According to PBEsol, the (110) surface of WIr3Co2 (space group C2/m) (5.1 Å film) has a density of states N(E) averaged over approximately E_F ± 0.2 eV of 1.379 states/eV per atom, a spin polarisation of the electronic states near the Fermi level of -29.79 % and a largest single-site spin moment (m_max) of 1.793 μB.

At the r2SCAN+SOC level, the (11-20) surface of Ta4ZnGaC2 (space group P-6m2) (6.2 Å film) shows a density of states N(E) averaged over approximately E_F ± 0.2 eV of 0.559 states/eV per atom.

According to HSE06, a tetragonal ordered Sr0.5Ca1.5Zn(110) slab (space group P4mm) (7.9 Å slab) (remark: doubtful) has a density of states N(E) averaged over approximately E_F ± 0.2 eV of 0.725 states/eV per atom.

At the r2SCAN+SOC level, YSc2Te4 (space group C2/m) shows a density of states N(E) averaged over approximately E_F ± 0.2 eV of 0.505 states/eV per atom.